Simulation summary

## W₂SSe₃ [No. 25]
rev-vdW-DF2 results
energy of formation: -0.65 eV/atom

## Hf₃SnO₈ (hafnium tin oxide) [No. 123]
PBE results
volume: 11.1 Å³/atom